Task: estimate the PET-MAD-S 1.6 (machine-learned potential) result for neutral Se<sub>Na</sub> in NaPoSe<sub>2</sub> (I4<sub>1</sub>/amd) (supercell size: 32 atoms, reference: pure elements).
Answer: defect formation energy 3.45 eV